| Crystal | Symmetry | Theory | Result |
|---|---|---|---|
| K2YBiTe4 | P2/m | r2SCAN+rVV10 | computed E_g^dir 2.00 eV; computed energy gap including spin-orbit interaction 1.24 eV |
| bismuth selenide BiSe2 | P1 | r2SCAN+rVV10 | energy above the hull (EAH) 104 meV atom⁻¹; E_coh 2.91 eV per atom; ρ_calc 6.67 g/cm^3; ΔE_f with SOC -0.186 eV per atom |